Within PBE+D3(BJ), Al substituting for Zn (site 1 of 2) in CdZn2Te3 [P63mc] (1 in 12) (remark: doubtful) is found to have a total magnetization of the cell of 0.106 μB and a largest atomic spin magnetic moment of 0.030 μB. Within DFT (PBEsol), a neutral Zr vacancy in ordered Hf0.5Zr0.5O2 [P-4m2] (24-site supercell) is found to have a total magnetization of the cell of 4 μB and a largest atomic spin magnetic moment of 0.691 μB. Within r2SCAN+rVV10, a neutral Ti vacancy in TiO2-II [Pbcn] (24-atom cell) is found to have a total magnetization of the cell of 4 μB and a largest atomic spin magnetic moment of 0.716 μB. Within DFT (PBE), Si replacing Ga in FeCoGaAl [P4mm] (substituted fraction x = 1/8) (remark: doubtful) is found to have a total magnetization of the cell of 2.133 μB. Within DFT (PBEsol), a neutral C vacancy (site 2 of 2) in 4H-SiC (72-site supercell) (remark: doubtful: the moment doesn't fit the electron count, so bands are partly filled on this k-mesh) is found to have a total magnetization of the cell of 1.222 μB and a largest atomic spin magnetic moment of 0.048 μB. Within DFT (r2SCAN), a neutral native In interstitial in In2AlP3 [P3m1] (24-site supercell) (remark: doubtful) is found to have a total magnetization of the cell of 0.332 μB and a largest atomic spin magnetic moment of 0.034 μB. Within PBE+D3, In replacing Si in a sheet of SiS2 (substituted fraction x = 1/8) is found to have a total magnetization of the cell of 1 μB and a largest atomic spin magnetic moment of 0.159 μB. Mn replacing Zn (site 4 of 4) in ordered Mg0.2Zn0.8O [R3m] (substituted fraction x = 1/12) was studied in HSE03, where its total magnetization of the cell equals 5 μB and its largest atomic spin magnetic moment equals 4.480 μB. Au replacing Cd in defect chalcopyrite CdGa2Se4 [I-4] (substituted fraction x = 1/5) was studied in DFT (PBEsol) (remark: doubtful), where its total magnetization of the cell equals 0.343 μB and its largest atomic spin magnetic moment equals 0.069 μB. I replacing S in AlPS4 [I222] (6.25% I doping) was studied in rev-vdW-DF2 (remark: doubtful), where its total magnetization of the cell equals 0.333 μB and its largest atomic spin magnetic moment equals 0.071 μB. A neutral Mg vacancy in ordered Mg0.5Zn0.5O [R-3m] (28-site supercell) was studied in DFT (PBEsol), where its total magnetization of the cell equals 1.936 μB and its largest atomic spin magnetic moment equals 0.151 μB. A neutral Hf vacancy in ordered Hf0.5Ti0.5O2 [P21/m] (24-site supercell) was studied in DFT (r2SCAN) (remark: doubtful), where its total magnetization of the cell equals 2 μB and its largest atomic spin magnetic moment equals 1.236 μB. A neutral Sc vacancy (site 2 of 3) in Sc3InGa2N6 [Cm] (24-site supercell) was studied in r2SCAN+rVV10, where its total magnetization of the cell equals 3 μB and its largest atomic spin magnetic moment equals 0.504 μB. Within DFT (PBEsol), P replacing Se in a sheet of WSeTe (substituted fraction x = 1/12) is found to have a total magnetization of the cell of 1 μB and a largest atomic spin magnetic moment of 0.189 μB. Within DFT (PBEsol), N replacing O (site 4 of 6) in ordered In0.5Al1.5O3 [Cm] (5.56% N doping) is found to have a total magnetization of the cell of 1 μB and a largest atomic spin magnetic moment of 0.408 μB. Within DFT (r2SCAN), neutral Hf on the Mn site in MnHfO3 [R3c] (40-site supercell) (remark: doubtful: the moment doesn't fit the electron count, so bands are partly filled on this k-mesh) is found to have a total magnetization of the cell of 3.147 μB and a largest atomic spin magnetic moment of 3.941 μB. Within DFT (r2SCAN), a neutral B vacancy in a sheet of BN (32-atom cell) is found to have a total magnetization of the cell of 3 μB and a largest atomic spin magnetic moment of 0.596 μB. Within DFT (r2SCAN), a neutral native La interstitial in hexagonal La2O3 [P-3m1] (30-site supercell) (remark: doubtful: the moment doesn't fit the electron count, so bands are partly filled on this k-mesh) is found to have a total magnetization of the cell of 0.625 μB and a largest atomic spin magnetic moment of 0.069 μB. B replacing C in β-K2CO3 (8.33% B doping) was studied in DFT (PBEsol), where its total magnetization of the cell equals 0.997 μB and its largest atomic spin magnetic moment equals 0.185 μB. Si replacing Sc in a sheet of ScTeCl (doped with 14.3% silicon, biaxially strained in-plane by +1%) was studied in MS2, where its total magnetization of the cell equals 1 μB and its largest atomic spin magnetic moment equals 0.224 μB. Within DFT (PBE), La replacing Zr in monoclinic ZrO2 (substituted fraction x = 1/8) is found to have a total magnetization of the cell of 1 μB and a largest atomic spin magnetic moment of 0.162 μB. A neutral Si vacancy (site 2 of 7) in Ge5Si7 [Cm] (36-site supercell) was studied in DFT (PBEsol) (remark: doubtful), where its total magnetization of the cell equals 0.333 μB and its largest atomic spin magnetic moment equals 0.063 μB. Nb substituting for Ti (11-fold site) in HfTi3O8 [Cm] (16.7% Nb) was studied in DFT (r2SCAN) (remark: doubtful), where its total magnetization of the cell equals 1 μB and its largest atomic spin magnetic moment equals 0.306 μB. A neutral O vacancy (next to 3 Co and 1 Mg) in MgCoO2 [Pc] (32-site supercell) was studied in hybrid DFT (HSE06), where its total magnetization of the cell equals 0.000 μB and its largest atomic spin magnetic moment equals 2.452 μB. Within DFT (LDA), B replacing Si in alpha-quartz SiO2 (substituted fraction x = 1/9) is found to have a total magnetization of the cell of 1 μB and a largest atomic spin magnetic moment of 0.258 μB. Sb substituting for Pb in a sheet of PbBr2 (25% Sb) was studied in DFT (LDA), where its total magnetization of the cell equals 1 μB and its largest atomic spin magnetic moment equals 0.393 μB. Sn substituting for Al (site 2 of 4) in Al4Te2SeS [P3m1] (1 in 16) was studied in PBEsol+D3 (remark: doubtful), where its total magnetization of the cell equals 0.082 μB and its largest atomic spin magnetic moment equals 0.015 μB. Within HSEsol, In replacing Ca in cubic CaF2 (substituted fraction x = 1/8) (remark: doubtful) is found to have a total magnetization of the cell of 1 μB and a largest atomic spin magnetic moment of 0.278 μB. C replacing As (site 1 of 2) in Ga6P3As2Sb [P3m1] (substituted fraction x = 1/6) was studied in DFT (PBE) (remark: doubtful: the moment doesn't fit the electron count, so bands are partly filled on this k-mesh), where its total magnetization of the cell equals 0.529 μB and its largest atomic spin magnetic moment equals 0.033 μB. A neutral As vacancy in NaBiAsBr [R3m] (28-atom cell) was studied in PBE+D3(BJ), where its total magnetization of the cell equals 0.997 μB and its largest atomic spin magnetic moment equals 0.118 μB. Bi replacing Cd in Li2CdZnP2 [R3m] (25% Bi doping) was studied in DFT (PBE) (remark: doubtful), where its total magnetization of the cell equals 0.097 μB and its largest atomic spin magnetic moment equals 0.019 μB. O replacing F in cubic ZnZrF6 (16.7% O doping) was studied in PW91, where its total magnetization of the cell equals 1 μB and its largest atomic spin magnetic moment equals 0.692 μB.